Simulation summary

According to PBEsol+SOC, SrZrPd₂ [P4/mmm, no. 123] (remark: doubtful) has a ⟨v_F⟩ of 3.928 10⁵ m/s.

At the DFT (r2SCAN) level, Ta₄NiCo [I422, no. 97] (+1% [001] uniaxial strain) shows an a of 6.118 Å, a lattice parameter c of 4.952 Å, a mass per unit volume of 15.08 g/cm^3, an average nearest-neighbor distance of 2.565 Å, a minimum distance from Co to its nearest neighbors of 2.476 Å and a longest Co–X distance (X = first-shell neighbor) of 2.610 Å.

According to DFT (r2SCAN), ZrCuSi₂ [P4/nmm, no. 129] has a mass per unit volume of 5.662 g/cm^3, an average nearest-neighbor distance of 2.534 Å, an a of 3.686 Å, a lattice parameter c of 9.105 Å and an average Zr-site bond length (12 nearest neighbors) of 2.872 Å.

At the DFT (r2SCAN) level, InAl₂P₂As [P3m1, no. 156] shows a ΔE_f of -0.57 eV per atom.